formula & system & method & remark & result \\
\hline
tetragonal (P42/nmc) Hf0.5Zr0.5O2 with Si on 9.38% of the cation sites & stress-free, one quasi-random Zr15Hf14Si3O64 cell & HSE06 & the same calculation in r2SCAN+rVV10 missed its lab check; the tetragonal cell is distorted, and is tetragonal only on average; the cell is held, and may deform if free & mean static dielectric constant at fixed strain 37.8; lowest principal static dielectric constant at constant strain 18.7; intermediate principal static κ at fixed strain 38.4; highest principal static relative permittivity at constant strain 56.3 \\
monoclinic (P21/c) Hf$_{0.5}$Zr$_{0.5}$O$_2$ where Y and Ti occupy 12.5% and 6.25% of the cation sites and compensating vacancies occupy 3.12% of the O sites & unstressed, disorder represented by a single Hf$_{13}$Zr$_{13}$Y$_4$Ti$_2$O$_{62}$ quasirandom cell & HSE06 & - & mean static dielectric constant at fixed strain 19.9; lowest principal static dielectric constant at constant strain 15.7; intermediate principal static κ at fixed strain 19.6; highest principal static relative permittivity at constant strain 24.3 \\
lanthanum and tungsten co-doped tetragonal-phase ZrO$_2$ (P42/nmc), at 6.25% and 3.12% of cation sites, respectively & unstressed, disorder represented by a single Zr$_{29}$La$_2$WO$_{64}$ quasirandom cell & HSE06 & the same calculation in r2SCAN+rVV10 missed its lab check & mean static dielectric constant at fixed strain 44.4; lowest principal static dielectric constant at constant strain 21.0; intermediate principal static κ at fixed strain 53.6; highest principal static relative permittivity at constant strain 58.5 \\
anatase (TiO$_2$)_8 containing 1 substitutional Zr at Ti positions & (101) film at -2% biaxial strain, space group Cm, the ideal anatase cell's axes, single domain at 0 K and fixed strain & r2SCAN+rVV10 with PBEsol's Born charges and ε∞ & this method missed its lab check; the cell is polar, so this may be a frozen ferroelectric's response & mean static dielectric constant ε$_0$ 43.8; static relative permittivity along the film normal 65.0; static dielectric constant ε$_0$ in the a direction 62.1; total (electronic + ionic) dielectric constant along b 43.7; zero-frequency relative permittivity for E ∥ c 25.6 \\